Computed values

Formula  Space group  System  Method  Remark  Result
YPd2Sn2  I4/mmm, no. 139  -  r²SCAN  -  lattice constant a 4.495 Å; lattice constant c 10.88 Å; density 8.145 g/cm³; mean distance to the nearest neighbour 2.789 Å
Ni7Ge  Fm-3m, no. 225  -  LAK  -  density of states within about 0.2 eV of the Fermi level 0.832 states/eV per atom; spin polarisation near the Fermi level -60.14 %; largest spin moment on one atom 0.908 μB
NaLiTa2O6  R3, no. 146  R3 order with 23% unlike pairs  HSE06  -  formation energy -2.6 eV/atom
SnSSe  Pm, no. 6  -  MACE-MPA-0+D3(BJ) (machine-learned potential)  -  energy relative to the Pmn21 order 6.586 meV/atom
Ba2HfOS3  Immm, no. 71  -1% biaxial strain in the (001) plane  HSE06  -  longest distance from O to its first shell of neighbours 2.037 Å; strain normal to the (001) plane 0.462 %
In5Ga3Bi8  C2/m, no. 12  -  r²SCAN  -  density 8.808 g/cm³; mean distance to the nearest neighbour 3.013 Å; lattice constant a 15.40 Å; lattice constant b 8.595 Å; lattice constant c 7.396 Å; β of the conventional cell 109.0 °
BeHgZn8Se6Te4  C2, no. 5  -  SOGGA  -  volume 24 Å³/atom
TiMoCo  Imm2, no. 44  -  r²SCAN  without LO-TO splitting  highest zone-center phonon 288 cm-1
Pd2SeS3  P21, no. 4  -  r2SCAN+rVV10  -  lattice constant a 5.646 Å; lattice constant b 5.546 Å; lattice constant c 7.591 Å; density 5.421 g/cm³; mean distance to the nearest neighbour 2.222 Å; β of the conventional cell 90.08 °
Ba2Ru4As3P  Amm2, no. 38  -  PBEsol  -  formation energy -0.8 eV/atom
VPt2S2Se4  P3m1  spins ferromagnetic  r2SCAN-L  -  density of states within about 0.4 eV of the Fermi level 0.350 states/eV per atom; spin polarisation near the Fermi level 68.77 %; largest spin moment on one atom 1.435 μB
RuCo4NiAl2  R-3m, no. 166  -  PBEsol  -  density of states within about 0.2 eV of the Fermi level 0.853 states/eV per atom; spin polarisation near the Fermi level -43.74 %; largest spin moment on one atom 1.316 μB